Computed values

At the TASK level, near-interface H interstitial in HfO₂/Si(001) (0.7 Å into the amorphous HfO2 from interface 1, the upper (001) face of Si against HfO2, bonded to 1 O at charge +1, bonded to 1 Hf + 1 Si at charge -1) (remark: one site in one model; one charge is only metastable; its rebonding leaves an atom further out short of a bond; its depth differs with its charge; the same calculation in HSE06 missed its lab check) shows an Et − Ev (+1/0), Si of 2.32 eV.

According to rev-vdW-DF2, the reaction MoO2Cl2* + B* → MoO2Cl* + BCl* on Mo(321) precovered with 16.2 B per nm² (1.11 nm² cell) (remark: the barrier may be far too high, as the path may not begin at the reactant's lowest pose; the surface itself rearranges; the layer rearranges into a higher form than its reference, and a lower one may exist; the search may have missed a lower arrangement of the layer) has a r(Mo···Cl) of the scissile bond in the transition structure of 3.56 Å, a Cl-B separation at the saddle point for the nascent bond of 2.33 Å, a ν‡ (magnitude of the imaginary frequency, fixed slab) of 132 cm^-1, a Q_ads^TS (Bader, net) of -1.50 e and a ZPVE correction to the forward barrier height of -0.02 eV.

According to HSE06 on r2SCAN geometries, an O atom (bonded to 3 In; to 4 In without the defect; 3.21 Å from the defect) at interstitial H (charge -1; as a hydroxyl; nearest metals In at 2.6 Å, In at 2.7 Å, In at 2.7 Å, In at 2.7 Å and In at 2.7 Å) in amorphous In-Ga-Zn-O (In:Ga:Zn = 4:1:1) (remark: such values missed their lab check; a learned potential made the glass; the structure isn't a minimum in HSE06; it may ionize in a larger cell; metals trap two of the electrons, and in HSE06 such forms are almost never as stable as charge +1) has a C_Q(¹⁷O) of 5.12 MHz.

At the DD-PBE0 on HSE06 geometries level, the vacancy–S complex (V_O–S_O) in zinc(II) oxide (ZnO) (charge +1, spin 1/2, about Cs symmetry, nucleus: O with 4 Zn at 1.93 to 1.99 Å, 3.49 Å from the atom with the most spin, mean of 2 alike) (remark: this charge is never the stable one) shows an isotropic ¹⁷O HFCC of -21.3 MHz, a ¹⁷O anisotropic hfi parameter (A∥ − a)/2 of -5.48 MHz, a nuclear quadrupole coupling constant of ¹⁷O of -0.93 MHz and a Voronoi spin population of the atom of 0.036 electrons.